formula & symmetry & case & theory & result & expt. \\
\hline
FeRhPdMn & I-4m2 & at 6 GPa & r2SCAN-L & D(E) averaged from about 0.2 eV below to about 0.2 eV above E$_F$ 0.635 states/eV per atom; average v$_F$ 3.485 10⁵ m/s; spin polarisation near the Fermi level 28.53 %; maximum atom-resolved spin moment 3.488 μ_B & - \\
C$_{11}$H$_{15}$CuCl$_2$N$_2$O$_2$ & No. 1 & - & evGW0@r2SCAN & theoretical band-gap energy 3.01 eV & - \\
Ta5NbMo6 & Immm & -4.5% biaxial strain in the (100) plane & MACE-MPA-0 (machine-learned potential) & volume per atom 16.2 Å3/atom & - \\
TaPd$_7$ & No. 225 & - & mBEEF & D(E) averaged from about 0.2 eV below to about 0.2 eV above E$_F$ 0.795 states/eV per atom & - \\
AgAlSe2 & Pna21 & - & DD-RSH-CAM & theoretical band-gap energy 3.00 eV & AgAlSe2 (chalcopyrite, I-42d): band gap = 2.55 eV \\
Sc$_2$CoGaGe & No. 12 & - & r2SCAN meta-GGA & formation energy per atom -0.68 eV per atom & - \\
wurtzite ZnSe & P63mc & - & r2SCAN meta-GGA & energy relative to the rock-salt phase -314.6 meV per atom & - \\
MnFeGe & No. 59 & external pressure of 6 GPa & r2SCAN meta-GGA & net magnetic moment μ 1.79 μ_B/atom & - \\